{"compound": "HfO2", "space_group": "Pca21", "system": "Al on Hf's site next to interstitial H, charge 0, C1 symmetry, local vibrational mode: the highest of 2, mainly a stretch of O-H", "method": "DFT (r2SCAN)", "remark": "rough, as the stretch pulls hard on its neighbours", "isotope shift of the harmonic wavenumber (D in place of the defect's H) [cm-1]": -942.7, "harmonic H/D wavenumber ratio (D in place of the defect's H)": 1.375, "isotope shift of the harmonic wavenumber (¹⁸O in place of ¹⁶O at an O 0.98 Å from the defect's H) [cm-1]": -10.7}
{"compound": "OH-terminated α-Al2O3(0001) with terminal and bridging OH densities of 5.1 and 5.1 nm⁻², respectively", "system": "surface O atom (bonded to Al, and to Si of the adsorbate; level with the adsorbate-free surface's top heavy atom) beside the adsorbed product of the step O-H* + SiH3(NiPr2) → O-SiH3* + HNiPr2, coverage 0.73 × 10¹⁴ cm⁻²", "method": "HSE06 ΔSCF on r²SCAN+rVV10 geometries", "remark": "its lab check passed, but had no case like this; the product may have lower forms", "core-level O 1s binding energy (from the vacuum level of the adsorbate-free surface, calibrated to one measured line) [eV]": 536.54, "core-level O 1s binding-energy shift (relative to the substrate's own line) [eV]": 0.06}
{"compound": "SiMe3Cl adsorbed on diamond(111), with one H on each top C atom", "system": "molecular adsorption, coverage 1.14 nm⁻²", "method": "RPBE-D3//r²SCAN+rVV10", "remark": "not checked against measurements", "adsorption energy (negative if bound) [eV]": -0.34}
{"compound": "reaction Ti(CH3CH(CH3)O)* + H* → Ti* + CH3CH(CH3)OH* on Si/Ti-terminated Ti5Si3(0001)", "method": "harmonic transition-state theory on optB88-vdW//rev-vdW-DF2", "remark": "the same calculation in rev-vdW-DF2 missed its lab check on barriers; the program warned about an electronic state; the saddle is only one stage's, and another may be higher; DFT didn't follow the whole path", "log10 of the forward rate constant in s⁻¹ (200 °C, per site at unit coverages)": -14.1, "log10 of the forward rate constant in s⁻¹ (300 °C, per site at unit coverages)": -9.0, "log10 of the forward rate constant in s⁻¹ (400 °C, per site at unit coverages)": -5.6, "log10 of the backward rate constant in s⁻¹ (300 °C, per site at unit coverages)": 13.1}
{"compound": "Si0.5Ge0.5(100)(2×1) surface with one chlorine atom bonded to each end of every dimer", "system": "surface Si atom (bonded to 3 Ge, and to F of the adsorbate; 3.3 Å below the adsorbate-free surface's top heavy atom) beside reacted ClF3 (split into Cl (on Si) and 3 × F (on Si)), coverage 0.82 × 10¹⁴ cm⁻²", "method": "PBEsol ΔSCF on r²SCAN+rVV10 geometries", "remark": "one random arrangement of the alloy; other products may be lower", "core-level Si 2p3/2 binding energy (from the vacuum level of the adsorbate-free surface, calibrated to one measured line) [eV]": 106.25, "core-level Si 2p3/2 binding-energy shift (relative to the substrate's own line) [eV]": 0.89}
{"compound": "Cl-terminated α-cristobalite SiO2(101) (4.9 Cl nm⁻²)", "system": "etch step (*O)SiCl3 + HF(g) → *OH + SiCl3F(g) (HF breaking the last Si-O back bond; once the site has reacted with 2 HCl), in-plane cell area of 1.63 nm²", "method": "rev-vdW-DF2//r²SCAN+rVV10", "remark": "r2SCAN+rVV10 missed its lab check on barriers", "activation barrier (from the adsorbed state) [eV]": 0.84, "transition-state energy (relative to the separated reactants) [eV]": 0.58, "reverse barrier (from the adsorbed products) [eV]": 0.96, "overall barrier (largest rise from any state to a later one, desorption included) [eV]": 0.84}
{"compound": "ZnEt2 adsorbed on bare Re(0001)", "system": "coverage 0.95 per nm², reacted: split into ZnC2H5 (on Re) and C2H5 (on Re), 1 Zn-C bond opened", "method": "r²SCAN+rVV10", "net Bader charge on the adsorbate's original atoms [e]": -0.31, "work function change on adsorption [eV]": -0.75}
{"compound": "clean Ru(0001) + 1.3 N/nm²", "system": "recoil ejection of N from the surface, nitrogen at the very top of the slab, attached through 3 N–Ru bonds, recoiling perpendicularly outward, 0 K, 0.76 nm² cell", "method": "r²SCAN molecular dynamics", "remark": "not checked against measurements", "outward kinetic energy left to the N once it has escaped (estimated after a recoil of 6.583 eV) [eV]": 0.16, "outward kinetic energy left to the N once it has escaped (estimated after a recoil of 9.029 eV) [eV]": 2.69}
{"compound": "C on S's site in free-standing monolayer WS2 (2H) under 2% biaxial compression", "method": "hybrid DFT (HSE06)", "remark": "such sites, shapes and spins missed their lab check", "net spin moment (charge 0) [μB]": 0.0, "distance from the C atom to its nearest neighbour, W (charge 0) [Å]": 2.00, "Bader charge of the C atom (charge 0) [e]": -1.00, "net spin moment (charge -1) [μB]": 1, "distance from the C atom to its nearest neighbour, W (charge -1) [Å]": 2.04, "Bader charge of the C atom (charge -1) [e]": -1.05}
{"compound": "monoclinic O2Zr", "system": "point defect Co_Zr, charge +1, spin 2, about C1 symmetry, nucleus: Zr with 7 O at 2.04 to 2.28 Å, 3.15 Å from the atom with the most spin", "method": "hybrid DFT (HSE06)", "remark": "hardly checked against measurements for such a metal; a lower, rearranged state exists; the ground state is unsure; the isotropic part is numerically unsure by about 3 MHz; the isotropic part lacks core polarization", "isotropic ⁹¹Zr hyperfine coupling a [MHz]": -2.86}
{"compound": "zinc-blende ZnS(110) with 1 ML of H2S (one per surface Zn), one-third dissociated into SH and H", "system": "band of the S-H stretch of hydrogen-bonded SH2 bonded to Zn (the higher in wavenumber of 2 such; one mode per cell) at the reacting site before the step S-H* + MoO2Cl2 → S-MoO2Cl* + HCl, simulation cell of 1.2 nm²", "method": "DFT (PBEsol)", "remark": "not checked against measurements", "infrared intensity (per cell, field normal to the surface) [km/mol]": 40}
{"compound": "amorphous InGaZnO4", "system": "In atom (bonded to 6 O; 3.50 Å from the defect) at an O vacancy (charge +2; the missing O was bonded to 2 In and 2 Ga; nearest metals In at 2.2 Å, Ga at 2.3 Å, Ga at 2.4 Å, In at 2.7 Å and Ga at 3.3 Å)", "method": "LAK on r²SCAN geometries", "remark": "such values missed their lab check, which had only other elements; a learned potential made the glass", "quadrupole coupling C_Q of ¹¹⁵In [MHz]": 178}